DFT results

monoclinic zirconia, Pd<sub>Zr</sub>, charge +2, spin 1, about C1 symmetry, nucleus: Zr with 7 O at 2.03 to 2.33 Å, 2.33 Å from the atom with the most spin / DD-PBE0 on HSE06 geometries (remark: hardly checked against measurements for such a metal; a lower, rearranged state exists; the isotropic part lacks core polarization) / axial hyperfine parameter b of ⁹¹Zr (defined by A∥ = a + 2b): -0.43 MHz